{"compound": "Ti-Mo-Sn compound TiMoSn", "space_group": "I4/mmm", "system": "neutral molybdenum antisite on the titanium site, relative to the pure elements, supercell of 30 atoms", "method": "mBEEF", "remark": "doubtful: it includes the strain energy of another functional's geometry", "defect formation energy [eV]": 0.9}
{"compound": "Mg-Ni-Sn compound MgNiSn₂", "space_group": "Cmmm", "system": "(100) surface, t_film = 11.5 Å", "method": "GAM", "work function [eV]": 3.9}